DFT results

amorphous InGaZnO4 (cooled at 270 K/ps), O atom (bonded to 1 In, 2 Ga and 1 Zn at 1.91 to 2.15 Å), defect-free, quenched sample 6 | HSE06 on r²SCAN geometries (remark: such values missed their lab check; a learned potential made the glass) | NQCC C_Q for ¹⁷O: -2.70 MHz